reaction RhF2Cl(g) + e⁻ → RhFCl⁺(g) + F⁻(g) + e⁻; CCSD(T)//ωB97X-D3(BJ) (remark: not checked against measurements; a ground state's spin is unsure); thermodynamic threshold energy at 0 K 10.10 eV
the gas-phase dissociative ionization e⁻ + Ir(CO)(PF3) → Ir(CO)⁺ + PF3 + 2 e⁻; CCSD(T)//ωB97X-D3(BJ) (remark: not checked against measurements); thermodynamic threshold energy at 0 K 10.51 eV
O-loss channel forming RuI⁻ in DEA to gaseous RuOI; B2GP-PLYP-D3(BJ)//ωB97X-D3(BJ) (remark: not checked against measurements; a ground state's spin is unsure); thermodynamic threshold energy at 0 K 3.36 eV
F-loss channel forming ZrCl⁻ in DEA to gaseous ZrFCl; CCSD(T)//ωB97X-D3(BJ) (remark: not checked against measurements); thermodynamic threshold energy at 0 K 5.66 eV
gas-phase DEA channel RuF(OH) + e⁻ → RuF⁻ + OH; ωB97M-V//ωB97X-D3(BJ) (remark: not checked against measurements); thermodynamic threshold energy at 0 K 2.80 eV
the gas-phase dissociative electron attachment e⁻ + AlMe(SMe) → Al(SMe) + CH3⁻; r2SCAN-D4//ωB97X-D3(BJ) (remark: not checked against measurements); thermodynamic threshold energy at 0 K 1.98 eV
gas-phase dissociative electron attachment e⁻ + ZnMe(dmae) → Zn(dmae)⁻ (rearranged) + CH3, dmae: 2-dimethylaminoethoxo; ωB97M-V//ωB97X-D3(BJ) (remark: not checked against measurements); thermodynamic threshold energy at 0 K 1.96 eV
reaction SiH2F2(g) + e⁻ → SiH2F⁺(g) + F⁻(g) + e⁻; ωB97M-V//ωB97X-D3(BJ) (remark: not checked against measurements); thermodynamic threshold energy at 0 K 11.44 eV